DFT results

compound	system	theory	remark	mean initial-state O 1s binding-energy shift (relative to the same atoms without the defect) [eV]
amorphous InGaZnO4 generated with a cooling rate of 270 K/ps	11 non-hydroxyl O atoms (those within 4 Å of the defect) at interstitial H (charge +1; as a hydroxyl; nearest metals Zn at 2.6 Å, In at 2.6 Å, In at 2.7 Å, Zn at 2.9 Å and Ga at 3.2 Å)	r2SCAN	not checked against measurements; a learned potential made the glass; includes a lasting rearrangement of the glass; without the cell's charged background, about 0.2 eV higher per unit of positive charge	0.08